First-principles data

According to PET-OMAD-S (machine-learned potential), the fcc La(001) surface [Fm3̄m] (10.3 Å slab) has a surface energy γ of 0.57 J/m^2.
According to PET-OMAD-S (machine-learned potential), the B₆N₃AsP₂(101̄0) surface [P31m] (4.3 Å slab) has a surface energy γ of 0.58 J/m^2.
According to DFT (LDA), the HFeSe₂(010) surface [Pnnm] (5.9 Å slab) (remark: doubtful: it includes the strain energy of another functional's geometry) has a surface energy γ of 0.85 J/m^2.
At the MS2 level, the MoW₆(112̄0) surface [R3̄] (17.9 Å slab) (remark: doubtful: it includes the strain energy of another functional's geometry) shows a surface energy γ of 4.02 J/m^2.
At the EAM (force field) level, the B11 AgTi(110) surface [P4/nmm] (6.1 Å slab) shows a surface energy γ of 1.18 J/m^2.
At the r²SCAN+rVV10 level, the TiSi(100) surface [Cmmm] (10.8 Å slab) shows a surface energy γ of 1.81 J/m^2.
At the DFT (PBE) level, the (11-20) surface of YAlN2 [P3m1] (5.2 Å film) (remark: doubtful: it includes the strain energy of another functional's geometry) shows a surface energy γ of 1.03 J/m^2.
According to DFT (LDA), the HfCaO₂F₂(112̄0) surface [R3m] (7.3 Å slab) has a surface energy γ of 0.85 J/m^2.
According to DFT (r2SCAN), the (010) surface of TiVSi4 [Amm2] (7.0 Å film) has a surface energy γ of 1.89 J/m^2.
At the DFT (PBEsol) level, the (110) surface of Rb2BrI [P4/mmm] (14.2 Å film) shows a surface energy γ of 0.08 J/m^2.
Experiment gives In (I4/mmm) a mean surface energy of 0.63 J/m² (generally measured just below the melting point). According to DFT (PBEsol), the (110) surface of In [Im-3m] (13.2 Å film) has a surface energy γ of 0.46 J/m^2.
At the PET-MAD-S 1.6 (machine-learned potential) level, the Al₂Ga₂InAs₅(010) surface [Cm] (8.2 Å slab) shows a surface energy γ of 0.71 J/m^2.
At the MACE-MPA-0 (machine-learned potential) level, the (100) surface of WMo2 [Fmmm] (7.8 Å film) shows a surface energy γ of 3.48 J/m^2.
According to DFT (r2SCAN), the NiAs-type VP(112̄0) surface [P6₃/mmc] (12.4 Å slab) has a surface energy γ of 2.04 J/m^2.
According to DFT (LDA), the NaCl-type CaSe(110) surface (12.5 Å slab) has a surface energy γ of 1.01 J/m^2.
According to DFT (r2SCAN), the (0001) surface of MoRu3 [P63/mmc] (10.7 Å film) has a surface energy γ of 2.54 J/m^2.
According to DFT (LDA), the Ca₂PI(112̄0) surface [R3̄m] (17.2 Å slab) (remark: doubtful: it includes the strain energy of another functional's geometry) has a surface energy γ of 0.82 J/m^2.
According to DFT (LDA), the (100) surface of ZrVNi4 [C2/m] (7.8 Å film) (remark: doubtful: it includes the strain energy of another functional's geometry) has a surface energy γ of 2.66 J/m^2.
At the revPBE level, the AuSe(010) surface [C2/m] (7.5 Å slab) (remark: doubtful: it includes the strain energy of another functional's geometry) shows a surface energy γ of 0.68 J/m^2.
According to DFT (PBE), the Al₂GaSb₃(112̄0) surface [P3m1] (4.4 Å slab) has a surface energy γ of 0.42 J/m^2.
At the DFT (r2SCAN) level, the PdCdO₂(110) surface [Pmna] (5.3 Å slab) (remark: doubtful: it includes the strain energy of another functional's geometry) shows a surface energy γ of 1.16 J/m^2.
At the PBE+D3(BJ) level, the cubic Ag₂O(111) surface (11.1 Å slab) shows a surface energy γ of 0.82 J/m^2.
At the MEAM (force field) level, the Ni₂Fe₃(001) surface [Immm] (20.0 Å slab) shows a surface energy γ of 2.19 J/m^2.
According to DFT (PBE), the Al₂NiCo(100) surface [P2₁] (13.8 Å slab) has a surface energy γ of 1.79 J/m^2.